DFT results

According to GGA-PBE, monoclinic HfSn$_3$O$_8$ (C2/m) has a ΔE$_f$ of -2.05 eV/atom. At the GGA-PBE level, cubic NbNiSi (F$\bar{4}$3m) (remark: without LO-TO splitting) shows a maximum zone-center phonon frequency (no LO-TO splitting) of 294 cm-1. At the PW91 level, PtSi4 (P4/nbm) (remark: doubtful: the k-mesh, or the interpolation on it, may be too coarse) shows a density of states within about 0.2 eV of the Fermi energy of 0.292 states/eV per atom. At the LAK level, alpha-SnO (-1.2% equibiaxial strain in (001)) shows a density of states within about 0.2 eV of the Fermi energy of 0.032 states/eV per atom. According to GGA-PBE, monoclinic LiAlW$_2$O$_8$ (P2) (-1.5% equibiaxial strain in (100)) has a mean atomic volume of 10.4 Å3/atom. At the GGA-PBEsol level, AsAlNSb (P3m1) (remark: doubtful) shows a density of states within about 0.2 eV of the Fermi energy of 0.119 states/eV per atom. According to HSE06@PBE, cubic Rb$_3$CsCl$_3$I (Pm$\bar{3}$m) (ε_[110] = -2%, uniaxial) has a theoretical min. direct gap of 5.375 eV. At the GGA-PBEsol level, scheelite ThGeO$_4$ (-0.75% equibiaxial strain in (001)) (remark: without LO-TO splitting) shows a maximum zone-center phonon frequency (no LO-TO splitting) of 756 cm-1.